DFT results

| Crystal | Theory | Remark | d(Ru–C) at the transition state for the bond being cleaved [angstrom] | Magnitude of the TS imaginary frequency with the slab atoms held fixed [cm^-1] | q_ads(TS), net Bader charge [e] | ZPE correction to the forward barrier [eV] |
|---|---|---|---|---|---|---|
| reaction RuCp(CO)2* → Ru(CO)2* + (Cp)* on Ru(0001) | rev-vdW-DF2 | a much lower path may exist; DFT didn't follow the whole path | 2.17 | 119 | -0.44 | -0.10 |